Computed values

When (cyclopentadienyl)tris(dimethylamido)hafnium adsorbed on a full inhibitor layer of aniline (bound by aniline → C6H6N* + ½ H2; 5.4 per nm²) on Cu(111) (clean surface) (A = 1.48 nm² per cell) is calculated with rev-vdW-DF2//r2SCAN+rVV10 (remark: not checked against measurements), the E_ads of the molecule (negative = bound) is -0.53 eV. We ran RPBE//r2SCAN+rVV10 on tetrakis(dimethylamido)zirconium adsorbed on TiN(111) surface with a full O monolayer at bulk-continuation N sites, one in three O present as O-H (A = 0.93 nm² per cell) (remark: not checked against measurements; a lower, reacted state exists) and found that its E_ads of the molecule (negative = bound) is 0.26 eV. When MoCl5 adsorbed on a full inhibitor layer of butanal (bound by butanal → C4H7O* + ½ H2; 3.8 per nm²), less one molecule per cell, on Ru(0001) (clean surface) (A = 1.57 nm² per cell) is calculated with r2SCAN+rVV10 (remark: not checked against measurements; the inhibitors move aside, over an unknown barrier), the E_ads of the molecule (negative = bound) is -4.31 eV. When H2 adsorbed on a full inhibitor layer of HCOOH (bound by HCOOH + OH* → CHO2* + H2O; 4.5 per nm²) on amorphous Al2O3 film surface with an areal OH density of 7.2/nm² (A = 1.11 nm² per cell) is calculated with rev-vdW-DF2//r2SCAN+rVV10 (remark: r2SCAN+rVV10 missed its lab check on layers' densities and losses; one patch of a glass that a learned potential made; the slab has a lower form), the E_ads of the molecule (negative = bound) is -0.09 eV. When MoCl5 adsorbed on a full inhibitor layer of benzotriazole (bound by benzotriazole + OH* → C6H4N3* + H2O; 2.1 per nm²) on amorphous SiO2 film surface with an areal OH density of 4.1/nm² (A = 1.45 nm² per cell) is calculated with HSE06-D3(BJ)//r2SCAN+rVV10 (remark: not checked against measurements; one patch of a glass that a learned potential made; the slab has a lower form), the E_ads of the molecule (negative = bound) is -1.04 eV. We ran rev-vdW-DF2//r2SCAN+rVV10 on bis(ethylcyclopentadienyl)ruthenium adsorbed on a full inhibitor layer of aniline (bound by aniline → C6H6N* + ½ H2; 2.6 per nm²) on bare Mo(110) (1.54 nm² cell) (remark: not checked against measurements) and found that its E_ads of the molecule (negative = bound) is -0.69 eV. We ran rev-vdW-DF2//r2SCAN+rVV10 on HfCl4 adsorbed on a full inhibitor layer of (dimethylamino)trimethylsilane (bound by SiMe3(NMe2) + H* → SiC3H9* + C2H7N; 2.0 per nm²), less one molecule per cell, on β-Si3N4(0001) with mixed OH/NH termination (6.0 and 6.0 groups per nm², respectively) (A = 1.50 nm² per cell) (remark: not checked against measurements; includes a rearrangement of the surface; the slab has a lower form) and found that its E_ads of the molecule (negative = bound) is -1.59 eV. We ran optB88-vdW//r2SCAN+rVV10 on MoCl5 adsorbed on a full inhibitor layer of 1,2-ethanedithiol (bound by ethanedithiol → C2H4* + 2 S* + H2; 2.0 per nm²) on W(110) (clean surface) (A = 1.48 nm² per cell) (remark: not checked against measurements) and found that its E_ads of the molecule (negative = bound) is -1.31 eV. We ran HSE06-D3(BJ)//r2SCAN+rVV10 on MoO2Cl2 adsorbed on a full inhibitor layer of acetylacetone (enol) (bound by Hacac + OH* → C5H7O2* + H2O; 3.3 per nm²), less one molecule per cell, on amorphous HfO2 film surface with an areal OH density of 6.7/nm² (A = 1.19 nm² per cell) (remark: not checked against measurements; includes a rearrangement of the surface; one patch of a glass that a learned potential made) and found that its E_ads of the molecule (negative = bound) is -1.42 eV. When Mo(C6H6)2 adsorbed on 2×1-reconstructed Si(100) with both atoms of each dimer terminated by one H apiece (A = 1.18 nm² per cell) is calculated with rev-vdW-DF2//r2SCAN+rVV10 (remark: not checked against measurements; a structure isn't fully relaxed), the E_ads of the molecule (negative = bound) is -0.57 eV.